formula  symmetry  functional  mean atomic volume [Å^3/atom]
Be₃Fe₂Hf  P6/mmm  DFT (r2SCAN)  11.6
EuNaCs₂Br₆  Fm-3m  r2SCAN+rVV10  36.1